DFT results

crystal, case, theory, remark, result
amorphous In-Ga-Zn oxide (In:Ga:Zn = 1:1:4), "O atom (bonded to 4 Zn; 3.34 Å from the defect) at interstitial H (charge -1; as a hydroxyl; nearest metals Zn at 2.2 Å, Zn at 2.4 Å, Zn at 2.4 Å, Ga at 2.6 Å and In at 2.9 Å)", r2SCAN, "such values missed their lab check; a learned potential made the glass; it may ionize in a larger cell; metals trap two of the electrons, and in HSE06 such forms are almost never as stable as charge +1", quadrupole coupling C_Q of ¹⁷O -1.23 MHz; field-gradient asymmetry η 0.63
4H-SiC, "zinc replacing silicon, 4H polytype, charge +1, spin 3/2, on the hexagonal site of Si, about C3v symmetry, nucleus: C with 4 Si at 1.88 to 1.89 Å, 2.95 Å from the atom with the most spin, mean of 6 alike", DD-PBE0 on HSE06 geometries, -, isotropic ¹³C hyperfine coupling a 2.61 MHz; axial ¹³C hyperfine coupling b (A∥ = a + 2b) 2.20 MHz; net spin on the atom (in its Voronoi cell) 0.063 electrons
monoclinic (P21/c) Hf0.5Zr0.5O2 with Lu on 6.25% of the cation sites and compensating vacancies on 1.56% of the O sites, "clamped to the polar phase's (001) plane at +2% biaxial strain, in its own lowest orientation, one quasi-random Hf15Zr15Lu2O63 cell", HSE06 on r²SCAN+rVV10 geometries, not checked against measurements, theoretical band gap (counting any defect levels) 4.9 eV
atomic N adsorbed on bare monoclinic HfO2(001), coverage 0.95 per nm², ωB97M-V//r²SCAN+rVV10, "not checked against measurements; the surface is metastable, as it has a lower form; a bond of the surface opens", adsorption energy (negative if bound) -2.42 eV; adsorption energy (against half a free N2 molecule) 2.59 eV